First-principles data

When a shorted MIM capacitor with a wurtzite Al₀.₆₇Sc₀.₃₃N(0001) dielectric and Pt(111) electrodes (8 cation planes thick, ordered alloy with zigzag chains of the rarer cation, fcc Pt strained to fit the film, abrupt single-domain model, with W in place of the metal of the electrode's first plane at its top interface, polarized toward the top interface) is calculated with PBEsol on r2SCAN+rVV10 geometries (remark: not checked against measurements; an electrode reconstructed), the ΔSBH_n (top interface, relative to unmodified) is -0.63 eV.
We ran PBEsol on r2SCAN+rVV10 geometries on an orthorhombic (Pca2_1) Hf₀.₅Zr₀.₅O₂(001) ferroelectric capacitor with W(110) electrodes at zero bias (8 cation planes thick, ordered alloy, bcc W strained to fit the film, abrupt single-domain model, polarization counted from cubic fluorite, with Ta in place of the metal of the electrode's first plane at its top interface, polarized away from the top interface) (remark: not checked against measurements) and found that its ΔSBH_n (top interface, relative to unmodified) is -0.16 eV.
When the TiN/o-Hf₀.₅Zr₀.₅O₂/TiN stack in short circuit ((001)-oriented Pca2_1 film, Ti-terminated (111) electrodes) (8 cation planes thick, ordered alloy, rock-salt TiN strained to fit the film, abrupt single-domain model, polarization counted from cubic fluorite, with Mo in place of the metal of the electrode's first plane at its top interface, polarized away from the top interface) is calculated with TASK on r2SCAN+rVV10 geometries (remark: not checked against measurements; the film became distorted at an interface; the reference film became distorted at an interface), the ΔSBH_n (top interface, relative to unmodified) is 0.52 eV.